At the r2SCAN meta-GGA level, ruthenium (Ru) (P6₃/mmc) (shear plane (0001), shear direction [1-100], isotropic tension held at 2 GPa, remaining stresses relaxed, with the hydrostatically expanded crystal as the stress and strain reference) shows a Ru–Ru distance for the most elongated Ru–Ru neighbor pair under 14% shear strain of 2.947 angstrom and a Ru–Ru distance for the most elongated Ru–Ru neighbor pair under 17.5% shear strain of 3.128 angstrom.